First-principles data

Compound	Symmetry	Theory	Density of states within about 0.2 eV of the Fermi level [states/eV per atom]	Mean Fermi velocity [10⁵ m/s]	Shear modulus (Hill average) [GPa]	Young's modulus (Hill average) [GPa]	Elastic constant C11 [GPa]	Elastic constant C12 [GPa]	expt.
Al	Fm-3m	DFT (LDA)	0.386	15.02	34.53	91.21	124.8	64.88	shear modulus 27 GPa (291 K), Young's modulus 72 GPa (pure, soft), C11 108 GPa (fcc, single crystal, 298 K), C12 60.41 GPa (single crystal, 298 K)